Simulation summary

Compound, Symmetry, Theory, Atomic volume [Å^3/atom]
Cs2NaGaCl6, R-3m, MACE-MPA-0 (machine-learned potential), 30.0